compound, space group, method, remark, energy of mixing from TaSe4 and NbSe4 in the P4/mcc structure [meV/atom]
TaNbSe8, P422, PW91, doubtful: it includes the strain energy of another functional's geometry, -0.851